First-principles data

methylated amorphous SiO2 (a model of SiOCH), with 2.8 Si-CH3 and 1.4 OH per nm², carrying the product of O-H* + Ru(tmm)(CO)3 → O-Ru(CO)3(tmm·H)*, reaction Ru(CO)3(tmm·H)* + H2 → RuH(CO)3(tmm·H)* + H* (with that H on an atom that held the fragment), 1.45 nm² supercell by r2SCAN+rVV10 (remark: one patch of a glass that a learned potential made; the precursor's own reaction is doubtful; the reference surface relaxed to a lower form; the slab may have a lower form; the surface rearranged as it relaxed) → final-state (FS) bond length of the new H–O bond 1.02 angstrom, final-state (FS) bond length of the new Ru–H bond 1.64 angstrom
amorphous Si2N2O (1.7 NH2/nm², 3.4 OH/nm², 3.4 NH/nm²), reaction N-H* + RuO4 → N-RuO3(OH)*, 1.18 nm² supercell by r2SCAN+rVV10 (remark: its edge-sharing tetrahedra may be unusually reactive; one patch of a glass that a learned potential made; the slab has a lower form) → final-state (FS) bond length of the new H–O bond 0.98 angstrom, final-state (FS) bond length of the new Ru–N bond 1.97 angstrom
Cu2O(100) with 5.6×10¹⁴ cm⁻² bridging OH (copper native oxide model), reaction H2 → H* + H*, 1.43 nm² supercell by r2SCAN+rVV10 → final-state (FS) bond length of the new H–O bond 0.96 angstrom, final-state (FS) bond length of the new H–Cu bond 1.69 angstrom
amorphous WO3 with 4.1 OH per nm² (a model of tungsten's native oxide), reaction Ru(PhEt)(Et-chd) → C16H21Ru* + H* (by C-H scission; Ru(PhEt)(Et-chd) = (1-ethyl-1,4-cyclohexadiene)(ethylbenzene)ruthenium), 1.46 nm² cell by r2SCAN+rVV10 (remark: one patch of a glass that a learned potential made; the path runs on past a lower product) → final-state (FS) bond length of the new H–O bond 1.00 angstrom, final-state (FS) bond length of the new C–W bond 2.22 angstrom